Task: estimate the HSE06 result for trigonal BaWON₂ in P3m1, trigonal.
Answer: calculated least direct gap 0.73 eV